formula; method; result
β-Ga₂O₃(-201)/Hf₄CuSi₄ interface; r²SCAN; interfacial energy -1.98 J/m²
Sb(0001)–HfSi(111) interface; r2SCAN+rVV10; "interfacial cleavage energy 0.95 J/m²; work of adhesion (limited to the metal's work of cohesion) 0.60 J/m²; contact angle θ 0 degrees; equilibrium interface separation deq 1.81 Å"